Computed values

Task: estimate the PBEsol result for AuRb₅O₂Te (P4/mmm, tetragonal).
Answer: elastic modulus C33 53.05 GPa, elastic modulus C44 6.65 GPa, Poisson's ratio νH in the Hill approximation 0.302, polycrystalline longitudinal elastic wave velocity vl 2.855 km s⁻¹, S-wave velocity of the polycrystalline material 1.519 km s⁻¹ and elastic-constant Debye temperature TD 157.6 K

Q: What does r²SCAN give for Ni₂CoZr₃Si₃ (P6̄2m, hexagonal)?
A: The calculated energy band gap is 0.00 eV.

Task: estimate the PBEsol result for PtAg₂F₆ (R3̄, rhombohedral) (shear strain of +1.5% between the [11̄00] and [0001] directions).
Answer: lowest Γ-point phonon frequency excluding acoustic modes (imaginary reported as negative) 32.31 cm⁻¹, mean clamped-ion dielectric constant 3.362 and orientationally averaged refractive index in the long-wavelength limit 1.834

Q: What does r²SCAN give for PtV (P4/mmm, tetragonal) (-1% axial strain in the [001] direction)?
A: The lowest Γ-point phonon frequency excluding acoustic modes (imaginary reported as negative) is 175.8 cm⁻¹.

Task: estimate the r²SCAN result for La3Sb2Te (P-3m1).
Answer: D_calc 6.229 g/cm^3, mean nearest-neighbour (NN) spacing 3.244 Å, lattice parameter a 4.629 Å, cell length c 11.32 Å and average La-site bond length (6 nearest neighbors) 3.272 Å

Q: What does PBEsol give for Au₂SrGeS₂Se₂ (C2, monoclinic)?
A: The harmonic average of the effective mass of holes over crystal directions is 0.456 mₑ.

Task: estimate the PBEsol result for CoTi₂ (I4/mmm, tetragonal) (2 GPa) (remark: without LO-TO splitting).
Answer: highest-frequency Γ mode without LO–TO splitting 339 cm⁻¹

Task: estimate the r²SCAN+rVV10 result for Hf₃S₄Se₂ (Cm, monoclinic).
Answer: harmonic average of the effective mass of holes over crystal directions 0.338 mₑ

Task: estimate the MACE-MPA-0 (machine-learned potential) result for In₂Zn₂NiPdTi₂ (P4̄m2, tetragonal).
Answer: E_form -0.26 eV/atom

Task: estimate the PET-OMat-S (machine-learned potential) result for La2RhTe (R-3m).
Answer: lowest Γ-point phonon frequency excluding acoustic modes (imaginary reported as negative) 70.62 cm⁻¹

Task: estimate the HSE06 result for Zn₃BeSeTeS₂ (Pmm2, orthorhombic).
Answer: electron effective mass 0.24 mₑ

Task: estimate the r²SCAN result for hexagonal InGaO3 (P63/mmc) (+1.5% shear strain between [0001] and [11-20]).
Answer: mean nearest-neighbour (NN) spacing 1.986 Å, shortest Ga–X distance (X in the first shell) 1.917 Å and first-shell Ga bond distance (max.) 1.958 Å

Q: What does HSE06 give for BaO₃ (Aea2, orthorhombic)?
A: The E_form is -1.41 eV/atom.

Q: What does HSE06 give for half-Heusler RhHfAs?
A: The cell volume per atom is 18.3 Å³/atom.

Task: estimate the PBEsol result for WRb₂OCl₅ (I4mm, tetragonal) (-0.75% axial strain in the [001] direction).
Answer: cell volume per atom 26.2 Å³/atom

Task: estimate the HSE06 result for MoNaCsCl₆ (P312, trigonal).
Answer: highest spin moment of any atom 1.527 μB